At the r2SCAN+rVV10 level, Rb2HgO2 (001) on cubic CsPbBr3 (110), coincidence cell 2 shows a W_sep of 0.117 J m⁻², a closest atomic contact across the interface of 3.44 angstrom and an interface dipole Δ of -0.560 eV.

According to r2SCAN+rVV10, Lu2Sn2O7 (110) on CuGaS2 (110) has a W_sep of 0.973 J m⁻², a closest atomic contact across the interface of 1.81 angstrom and an interface dipole Δ of -1.15 eV.

At the r2SCAN+rVV10 level, I4/mcm Zr2Si(001) on Fm-3m ZrN(100) shows a W_sep of 3.18 J m⁻², a closest atomic contact across the interface of 2.26 angstrom and a contact potential difference (CPD) of 2.04 eV.

According to r2SCAN+rVV10, SiO2 (001) [P41212] on Cr2O3 (10-11), coincidence cell 2 has a W_sep of 2.90 J m⁻², a closest atomic contact across the interface of 1.63 angstrom and an interface dipole Δ of 3.12 eV.

At the r2SCAN+rVV10 level, ZrSi2 (021) on Sc2S3 (001) (remark: this method failed a lab check: work of separation) shows a W_sep of 0.770 J m⁻².

At the r2SCAN+rVV10 level, Ba3As2O8 (0001) on BaSnO3 (100) shows a W_sep of 0.817 J m⁻², a closest atomic contact across the interface of 2.18 angstrom and an interface dipole Δ of -2.12 eV.

At the r2SCAN+rVV10 level, V (110) on Al-terminated Ti3AlC2 (0001) (312 MAX structure) shows a W_sep of 3.95 J m⁻², a work of adhesion Wad (at most 2γ_metal) of 3.95 J m⁻², a wetting angle θ of 69.4 ° and a separation between the metal and substrate slabs of 2.12 angstrom.

According to r2SCAN+rVV10, ThO2 (110) on AlF3 (10-14) has a W_sep of 0.955 J m⁻², a closest atomic contact across the interface of 1.76 angstrom and an interface dipole Δ of -3.09 eV.

According to r2SCAN+rVV10, TlSbTe2 (10-11) on GaAs (110), coincidence cell 3 has a W_sep of 0.526 J m⁻², a closest atomic contact across the interface of 2.60 angstrom and an interface dipole Δ of -0.339 eV.

According to r2SCAN+rVV10, tetragonal YSi2 (001) on cubic CdS (110) (remark: this method failed a lab check: work of separation) has a W_sep of 0.740 J m⁻².

At the r2SCAN+rVV10 level, Sc (0001) on TiAl-terminated Ti3AlC (111) (antiperovskite structure) shows a W_sep of 3.42 J m⁻², a work of adhesion Wad (at most 2γ_metal) of 3.00 J m⁻², a wetting angle θ of 0 ° and a separation between the metal and substrate slabs of 2.51 angstrom.

According to r2SCAN+rVV10, Cu2GeTe3 (101) on cubic HfO2 (111) (remark: this method failed a lab check: work of separation) has a W_sep of 0.682 J m⁻².

At the r2SCAN+rVV10 level, Pd (111) on LaOBr (001) (matlockite structure) (remark: this method failed a lab check: a work of adhesion's change between two substrates) shows a W_sep of 0.710 J m⁻², a work of adhesion Wad (at most 2γ_metal) of 0.705 J m⁻² and a wetting angle θ of 129 °.

At the r2SCAN+rVV10 level, Ti3O (10-10) on ZnSiN2 (100) (remark: this method failed a lab check: work of separation) shows a W_sep of 3.14 J m⁻².

According to r2SCAN+rVV10, RuAl (110) on CaF2 (111) (remark: this method failed a lab check: work of separation) has a W_sep of 0.471 J m⁻².

At the r2SCAN+rVV10 level, K3P (10-10) on ScAlN2 (100) [wurtzite (11-20)] shows a W_sep of 0.842 J m⁻², a closest atomic contact across the interface of 2.28 angstrom and an interface dipole Δ of -2.31 eV.